formula; space group; method; result
B35 SnCo; -; DFT (r2SCAN); "elongation of the equilibrium morphology 1; flatness of the Wulff construction 1.056; ⟨γ⟩_Wulff 1.20 J/m^2; formation energy E_f of 5 nm NPs 0.213 eV/atom; ECS sphericity 0.96"
CoCd4Zn3Sn8Sb16; I-4; r²SCAN+rVV10; volume 32.5 Å³ per atom